Simulation summary

1. reaction Rh(EtCp)(cod)* → Rh(cyclo[C(CHCH3)CHCHCHCH])(cod)* + H* on Rh(111) precovered with 7.6 O per nm², 1.57 nm² cell, cod: 1,5-cyclooctadiene: rev-vdW-DF2 (remark: the layer has a lower arrangement that the search missed; the layer rearranges into a higher form than its reference, and a lower one may exist; the search may have missed a lower arrangement of the layer) C-H distance in the transition state (breaking bond) 1.50 Å, magnitude of the transition state's imaginary frequency (rigid slab) 868 cm-1, net Bader charge on the adsorbate in the transition state 0.43 e, zero-point correction to the forward barrier -0.20 eV
2. dissociation of adsorbed CH₃CH into adsorbed CH₂CH and H on Ir(100): rev-vdW-DF2 C-H distance in the transition state (breaking bond) 1.44 Å, magnitude of the transition state's imaginary frequency (rigid slab) 601 cm-1, net Bader charge on the adsorbate in the transition state -0.10 e, zero-point correction to the forward barrier -0.12 eV
3. the reaction Ni(Me-amd)2* → Ni(CH3NC(CH3)NCH2)(Me-amd)* + H* on Al/Ni-terminated NiAl(110) precovered with 21.9 Ni per nm², 1.64 nm² cell, Me-amd: N,N'-dimethylacetamidinate: rev-vdW-DF2 (remark: the program warned about an electronic state) C-H distance in the transition state (breaking bond) 1.54 Å, magnitude of the transition state's imaginary frequency (rigid slab) 926 cm-1, net Bader charge on the adsorbate in the transition state -0.17 e, zero-point correction to the forward barrier -0.17 eV
4. the reaction Ru(C6H6)(chd)* + O* → Ru(cyclo[CCHCHCHCHCH])(chd)* + OH* on Ru(10-11), chd: 1,3-cyclohexadiene: rev-vdW-DF2 C-H distance in the transition state (breaking bond) 1.53 Å, H-O distance in the transition state (forming bond) 1.15 Å, magnitude of the transition state's imaginary frequency (rigid slab) 1054 cm-1, net Bader charge on the adsorbate in the transition state -0.85 e, zero-point correction to the forward barrier -0.16 eV
5. the reaction Co(iPr-amd)2* → Co(CH3CH(CH2)NC(CH3)NCH(CH3)CH3)(iPr-amd)* + H* on Co/Si-terminated CoSi(100) precovered with 10.2 H per nm², 1.56 nm² cell, iPr-amd: N,N'-diisopropylacetamidinate: rev-vdW-DF2 C-H distance in the transition state (breaking bond) 1.65 Å, magnitude of the transition state's imaginary frequency (rigid slab) 686 cm-1, net Bader charge on the adsorbate in the transition state -1.36 e, zero-point correction to the forward barrier -0.14 eV
6. surface reaction Ni(CH₂CHCH₂)₂_ad → Ni(CH₂CHCH₂)(CH₂CHCH)_ad + H_ad on Si-terminated NiSi₂(111) in the presence of 5.2 coadsorbed I per nm², cell cross-section 1.15 nm^2: rev-vdW-DF2 C-H distance in the transition state (breaking bond) 1.67 Å, magnitude of the transition state's imaginary frequency (rigid slab) 570 cm-1, net Bader charge on the adsorbate in the transition state -1.69 e, zero-point correction to the forward barrier -0.21 eV
7. the reaction CH2C(C)O* → CHC(C)O* + H* on Al/Ru-terminated RuAl(110): rev-vdW-DF2 C-H distance in the transition state (breaking bond) 1.66 Å, magnitude of the transition state's imaginary frequency (rigid slab) 839 cm-1, net Bader charge on the adsorbate in the transition state -1.96 e, zero-point correction to the forward barrier -0.22 eV
8. dissociation of adsorbed CH₃CNH into adsorbed CH₂CNH and H on Pt(111): rev-vdW-DF2 C-H distance in the transition state (breaking bond) 1.71 Å, magnitude of the transition state's imaginary frequency (rigid slab) 648 cm-1, net Bader charge on the adsorbate in the transition state -0.09 e, zero-point correction to the forward barrier -0.18 eV
9. HCOOH* → COOH* + H* on acac-precovered Mo(110) (2.3 acac/nm²), 1.75 nm² cell, acac: acetylacetonate: rev-vdW-DF2 (remark: the layer has a lower arrangement that the search missed; the saddle is mainly another motion than the bond's breaking) C-H distance in the transition state (breaking bond) 1.20 Å, magnitude of the transition state's imaginary frequency (rigid slab) 213 cm-1, net Bader charge on the adsorbate in the transition state -0.81 e, zero-point correction to the forward barrier -0.06 eV
10. loss of one H atom from adsorbed CH₂CHCH to the surface, forming CH₂CCH* and H*, on Al-terminated Ni₂Al₃(101̄1): rev-vdW-DF2 C-H distance in the transition state (breaking bond) 1.77 Å, magnitude of the transition state's imaginary frequency (rigid slab) 812 cm-1, net Bader charge on the adsorbate in the transition state -2.86 e, zero-point correction to the forward barrier -0.19 eV
11. the reaction Ti(CH3)2* → Ti(CH2)(CH3)* + H* on Si/Ti-terminated Ti5Si3(0001): rev-vdW-DF2 (remark: the program warned about an electronic state) C-H distance in the transition state (breaking bond) 1.58 Å, magnitude of the transition state's imaginary frequency (rigid slab) 1166 cm-1, net Bader charge on the adsorbate in the transition state -0.28 e, zero-point correction to the forward barrier -0.16 eV
12. the reaction CHCCHCHC* → CCHCHCC* + H* on Al/Cu-terminated η2-CuAl(001) (axes b < c < a): rev-vdW-DF2 C-H distance in the transition state (breaking bond) 1.55 Å, magnitude of the transition state's imaginary frequency (rigid slab) 1017 cm-1, net Bader charge on the adsorbate in the transition state -3.00 e, zero-point correction to the forward barrier -0.18 eV
13. reaction Hf(CH3)2Cp2* → Hf(CH2)(CH3)Cp2* + H* on Hf/N-terminated HfN(100): rev-vdW-DF2 (remark: the barrier may be too low, as DFT didn't follow the whole path) C-H distance in the transition state (breaking bond) 1.61 Å, magnitude of the transition state's imaginary frequency (rigid slab) 1003 cm-1, net Bader charge on the adsorbate in the transition state -0.30 e, zero-point correction to the forward barrier -0.12 eV
14. the reaction Cu(acac)2* → Cu(CH3C(O)CHC(CH2)O)(acac)* + H* on Al-terminated θ-CuAl2(001) precovered with 16.4 H per nm², 1.83 nm² cell, acac: acetylacetonate: rev-vdW-DF2 (remark: the barrier may be too high, as the path starts above the reactants' lowest state; the surface itself rearranges; the layer rearranges into a higher form than its reference, and a lower one may exist; may include a further rebuilding of the surface) C-H distance in the transition state (breaking bond) 1.61 Å, magnitude of the transition state's imaginary frequency (rigid slab) 872 cm-1, net Bader charge on the adsorbate in the transition state -2.54 e, zero-point correction to the forward barrier -0.15 eV
15. CH₃NCH(ads) → CH₂NCH(ads) + H(ads) on Si-terminated IrSi(011), axes b < a < c, at an Si precoverage of 7.6 nm⁻², cell cross-section 1.57 nm^2: rev-vdW-DF2 (remark: the surface itself rearranges) C-H distance in the transition state (breaking bond) 1.54 Å, magnitude of the transition state's imaginary frequency (rigid slab) 1049 cm-1, net Bader charge on the adsorbate in the transition state -1.87 e, zero-point correction to the forward barrier -0.15 eV
16. the reaction Mo((CH3)3CN)2(N(CH3)2)2* → Mo(CH3C(CH2)(CH3)N)((CH3)3CN)(N(CH3)2)2* + H* on Si-terminated tetragonal MoSi2(112) precovered with 1.8 (CH3)3CN per nm², 1.65 nm² cell: rev-vdW-DF2 (remark: the surface itself rearranges) C-H distance in the transition state (breaking bond) 1.80 Å, magnitude of the transition state's imaginary frequency (rigid slab) 1029 cm-1, net Bader charge on the adsorbate in the transition state -2.27 e, zero-point correction to the forward barrier -0.18 eV